Calculated properties

Task: estimate the GW (G0W0@r²SCAN) result for Sr$_{2}$SbSnAs in No. 11.
Answer: theoretical minimum direct band gap 1.244 eV

Task: estimate the r2SCAN meta-GGA result for Mg2ScZn6 in P6/mmm.
Answer: V/N 16.7 A^3/atom

Task: estimate the HISS result for ordered W$_{0.5}$Mo$_{0.5}$SiC$_{2}$ in No. 156 (+1% uniaxial strain along [0001]).
Answer: density of states N(E) averaged over approximately E$_{F}$ ± 0.2 eV 0.223 states/eV per atom, ΔE vs. the undeformed cell 1.733 meV/atom and longitudinal stress in uniaxial tension (+) or compression (−) 5.020 GPa

Q: What does vdW-DF-C09 give for GaAlNP in No. 31 (remark: doubtful: it includes the strain energy of another functional's geometry)?
A: The formation enthalpy is -0.55 eV atom⁻¹.